DFT results

With r²SCAN+rVV10, we obtain for rock salt ZnO with Na on 4.17% of the cation sites and Al on 4.17% of the cation sites (stress-free, one quasi-random Zn44Na2Al2O48 cell) a mean Zn charge state from Bader partitioning, positive for electron loss of 1.33 e, a mean Al charge state from Bader partitioning, positive for electron loss of 2.58 e, a mean Na charge state from Bader partitioning, positive for electron loss of 0.85 e and a mean O charge state from Bader partitioning, positive for electron loss of -1.36 e.

Calculations on wurtzite ZnO with 25% Mn on the cation sublattice (zero pressure, one Zn₃₆Mn₁₂O₄₈ SQS) with r²SCAN+rVV10 (remark: an electronic state is unsure) yield a mean Zn charge state from Bader partitioning, positive for electron loss of 1.28 e, a mean Mn charge state from Bader partitioning, positive for electron loss of 1.43 e and a mean O charge state from Bader partitioning, positive for electron loss of -1.32 e.